H_i in amorphous InGaZnO₄ with a low mass density of 5.24 g/cm³, 168-atom sample no. 1; HSE06 + transition-state theory with r2SCAN prefactors (remark: a learned potential made the glass; the activation energy is too high, to judge by measurements); common logarithm of the pre-exponential diffusion constant D₀ in cm² s⁻¹, charge state +1, 100 to 400 °C: -1.6
V_O in a-In-Ga-Zn-O (In:Ga:Zn = 1:1:2), 162-atom sample no. 7; HISS + transition-state theory with r2SCAN prefactors (remark: a learned potential made the glass; not checked against measurements; corrected for the glass's own relaxation); common logarithm of the pre-exponential diffusion constant D₀ in cm² s⁻¹, charge state +2, 100 to 400 °C: -0.8
interstitial hydrogen in amorphous indium gallium zinc oxide (In:Ga:Zn = 2:1:1), 171-atom sample no. 6; HSE06 (relaxed in HSE06) + transition-state theory with r2SCAN prefactors (remark: a learned potential made the glass; the activation energy is too high, to judge by measurements); common logarithm of the pre-exponential diffusion constant D₀ in cm² s⁻¹, charge state +1, 100 to 400 °C: -1.7
interstitial hydrogen in amorphous indium gallium zinc oxide (In:Ga:Zn = 10:1:1), 177-atom sample no. 1; DD-PBE0 + transition-state theory with r2SCAN prefactors (remark: a learned potential made the glass; the activation energy is too high, to judge by measurements); common logarithm of the pre-exponential diffusion constant D₀ in cm² s⁻¹, charge state +1, 100 to 400 °C: -0.8